Ni(tmeda)Cl2/purge/Al(C2H5)3/purge thermal ALD process for Ni2Al3 on Ni2Al3(10-11) (Al termination), doses: 10 Pa for 2 s then 100 Pa for 10 s, with 5 s purges, tmeda: tetramethylethylenediamine by a mean-field microkinetic model on RPBE//rev-vdW-DF2 (worse than guessing on published processes) (remark: this model missed its lab check; the precursor already loosens a ligand as it lands; the model has no sink for the precursor's carbon, so any that stays limits growth; the precursor may be bound too weakly, as this method favours another spin; saturation is unsure, as dense layers rebuild the surface; no growth of Ni2Al3, with solid C favoured; that may be false, as this functional puts deposition too far uphill; the co-reactant alone keeps depositing its own metal; a gap in growth may be false, as a full layer can jam in the model) → net number of Al atoms deposited per unit area per cycle at 300 °C -0.0092 atoms/nm², net number of Ni atoms deposited per unit area per cycle at 300 °C 0.00 atoms/nm²
thermal ALD of CuAl on Al/Cu-terminated η2-CuAl(001) (axes b < c < a) from Cu(P(CH3)3)(acac), then AlI3, then H2, doses: 10 Pa for 2 s then 100 Pa for 10 s then 100 Pa for 10 s, with 5 s purges, acac: acetylacetonate by a mean-field microkinetic model on rev-vdW-DF2 (worse than guessing on published processes) (remark: this model missed its lab check; growth from the precursor alone may be false; the model has no sink for the precursor's carbon, so any that stays limits growth; saturation is unsure, as dense layers rebuild the surface; no growth of CuAl, with solid Al2O3 favoured; that may be false, as this functional puts deposition too far uphill; not yet steady) → net number of Al atoms deposited per unit area per cycle at 300 °C -0.019 atoms/nm², net number of Cu atoms deposited per unit area per cycle at 300 °C -0.018 atoms/nm²
thermal ALD of CuAl2 on Al/Cu-terminated θ-CuAl2(101) from Cu(hfac)(cod), then Al(CH3CH(CH2)CH3)3, doses: 10 Pa for 2 s then 100 Pa for 10 s, with 5 s purges, cod: 1,5-cyclooctadiene, hfac: hexafluoroacetylacetonate by a mean-field microkinetic model on RPBE//rev-vdW-DF2 (worse than guessing on published processes) (remark: this model missed its lab check; the precursor already loosens a ligand as it lands; the model has no sink for the precursor's carbon, so any that stays limits growth; saturation is unsure, as dense layers rebuild the surface; no growth of CuAl2, with solid Al2O3 favoured; that may be false, as this functional puts deposition too far uphill) → net number of Al atoms deposited per unit area per cycle at 100 °C 0.00 atoms/nm², net number of Cu atoms deposited per unit area per cycle at 100 °C 0.00 atoms/nm²
thermal ALD of ZrAl3 on the Al-terminated ZrAl3(110) surface of the D0₂₃ structure, with ZrCl4, Al(CH3)3 and H2 as first, second and third reactants, doses: 10 Pa for 2 s then 100 Pa for 10 s then 100 Pa for 10 s, with 5 s purges by a mean-field microkinetic model on rev-vdW-DF2 (worse than guessing on published processes) (remark: this model missed its lab check; saturation is unsure, as dense layers rebuild the surface; growth, with solid C favoured; the amount may depend on the film's assumed reach; the co-reactant alone keeps depositing its own metal) → net number of Al atoms deposited per unit area per cycle at 400 °C 8.0 atoms/nm², net number of Zr atoms deposited per unit area per cycle at 400 °C 2.6 atoms/nm²